{"compound": "β-Ga2O3", "space_group": "C2/m", "system": "Cl on O's site next to Fe on Ga's site, charge +1, spin 5/2, on the O site with 3 Ga at a mean 1.91 Å and the Ga site with 6 O at a mean 2.00 Å, about C1 symmetry, nucleus: O with 2 Ga at 1.84 to 1.95 Å and 1 Fe at 1.95 Å, 1.95 Å from the atom with the most spin", "method": "HSE06", "isotropic ¹⁷O hyperfine constant A_iso [MHz]": -14.7, "anisotropic ¹⁷O hyperfine coupling constant b (A∥ = a + 2b) [MHz]": -2.75, "nuclear quadrupole coupling constant of ¹⁷O [MHz]": 4.50, "EFG asymmetry parameter η": 0.78, "∫(ρ↑ − ρ↓) dV over the atom's Voronoi cell [electrons]": 0.147, "integrated s spin density inside the atomic PAW sphere [electrons]": 0.009}
{"compound": "reaction 7 Al(CH3CH(CH2)CH3)3(g) + ZrI4(g) → ZrAl3(s) + 4 Al(CH3CH(CH2)CH3)2I(g) + 13 CH3C(CH2)CH3(g) + 13/2 H2(g)", "method": "optB88-vdW//rev-vdW-DF2", "remark": "this method missed its lab check, putting depositions too far uphill", "electronic reaction energy ΔE_r [eV]": 8.34, "free energy of reaction, ΔG_r, at 200 °C and a partial pressure of 1 bar for each gas [eV]": -4.51, "free energy of reaction, ΔG_r, at 300 °C and a partial pressure of 1 bar for each gas [eV]": -6.80, "free energy of reaction, ΔG_r, at 400 °C and a partial pressure of 1 bar for each gas [eV]": -9.10}